Zn3MgO4 in P3m1, -2.4% biaxial strain in the (0001) plane by GGA-PBEsol → strain normal to the (0001) plane 2.427 %
rhombohedral Sb in R-3m, -1% biaxial strain in the (0001) plane by GGA-PBEsol → strain normal to the (0001) plane 1.108 %
Co6YCeB4 in P6/mmm, -3% biaxial strain in the (0001) plane by GGA-PBEsol → strain normal to the (0001) plane 3.102 %
W3VS7Se in P3m1, -2.4% biaxial strain in the (0001) plane by PBE+D3(BJ) → strain normal to the (0001) plane 0.787 %